Calculated properties

## CdHgC<sub>4</sub>N<sub>4</sub>S<sub>4</sub> (space group P1, #1), neutral carbon self-interstitial (C<sub>i</sub>), 28-atom cell, from the pure elements
AM05 results
remark: doubtful: it includes the strain energy of another functional's geometry
defect formation energy: 2.6 eV

## FrNa2P (space group Pmmn), neutral Na interstitial, 32-atom cell, from the pure elements
r2SCAN+D4 results
defect formation energy: 1.3 eV

## Fe<sub>3</sub>Co<sub>2</sub>Pd<sub>4</sub>Ni<sub>3</sub> (space group Pmm2, #25), neutral palladium-on-cobalt antisite (PdCo) (next to 2 Co, 4 Fe and 6 Pd), 48-atom cell, from the pure elements
N12 results
remark: doubtful: it includes the strain energy of another functional's geometry
defect formation energy: -0.2 eV

## LaRuPd2Al4 (space group R-3m), neutral N interstitial, 32-atom cell, from the pure elements
DFT-LDA results
remark: doubtful: it includes the strain energy of another functional's geometry
defect formation energy: -2.2 eV

## MgLa<sub>2</sub>Y (space group C2/m, #12), neutral magnesium-on-yttrium antisite (MgY), 32-atom cell, from the pure elements
GGA-PBEsol results
defect formation energy: 0.1 eV

## La2ZnGa2 (space group C2/m), neutral Ga vacancy (9-fold site), 30-atom cell, from the pure elements
HSE06 hybrid DFT results
remark: doubtful: it includes the strain energy of another functional's geometry
defect formation energy: 2.2 eV

## ZrFe<sub>6</sub>P<sub>4</sub> (space group P-6m2, #187), neutral phosphorus vacancy (VP) (6-fold site), 33-atom cell, from the pure elements
DFT-LDA results
remark: doubtful: it includes the strain energy of another functional's geometry
defect formation energy: 4.8 eV

## Ag<sub>2</sub>Cu<sub>7</sub> (space group C2/m, #12), neutral nitrogen interstitial (N<sub>i</sub>), 27-atom cell, Ag-rich
GGA-PBEsol results
defect formation energy: 1.6 eV

## Mn<sub>2</sub>RuC<sub>6</sub>N<sub>6</sub> (space group P-31m, #162), neutral ruthenium-on-manganese antisite (RuMn), 30-atom cell, from the pure elements
TM results
remark: doubtful: it includes the strain energy of another functional's geometry
defect formation energy: 2.7 eV

## HgZn<sub>5</sub>Te<sub>6</sub> (space group P3m1, #156), neutral zinc self-interstitial (Zn<sub>i</sub>), 36-atom cell, from the pure elements
rVV10 results
remark: doubtful: it includes the strain energy of another functional's geometry
defect formation energy: 0.9 eV

## CaRu<sub>2</sub>Zn<sub>2</sub>B (space group P4/mmm, #123), neutral ruthenium vacancy (VRu), 24-atom cell, from the pure elements
PET-MAD-S 1.6 (machine-learned potential) results
defect formation energy: 1.9 eV

## Hf<sub>5</sub>ZrC<sub>4</sub>N<sub>2</sub> (space group P3m1, #156), neutral carbon vacancy (VC) (site 3 of 4), 48-atom cell, from the pure elements
PET-MAD-S 1.6 (machine-learned potential) results
defect formation energy: 1.9 eV

## NbW<sub>3</sub>S<sub>3</sub>Se<sub>5</sub> (space group Cm, #8), neutral tungsten vacancy (VW) (site 1 of 3), 24-atom cell, from the pure elements
r2SCAN+D3(BJ) results
remark: doubtful: the cell, or its vacuum, may be too small for this result
defect formation energy: 5.2 eV

## Zr<sub>5</sub>Ag (space group P4/mmm, #123), neutral zirconium-on-silver antisite (ZrAg), 24-atom cell, Ag-rich
PET-MAD-S 1.6 (machine-learned potential) results
defect formation energy: 0.7 eV

## ordered W<sub>0.75</sub>Mo<sub>0.25</sub> (space group I4/mmm, #139), neutral tungsten vacancy (VW) (site 3 of 3), 32-atom cell, W-rich
r2SCAN meta-GGA results
defect formation energy: 3.8 eV

## AgVF<sub>6</sub> (space group R-3, #148), neutral fluorine vacancy (Vac<sub>F</sub>), 32-atom cell, from the pure elements
r2SCAN+D3(BJ)-ATM results
defect formation energy: 2.9 eV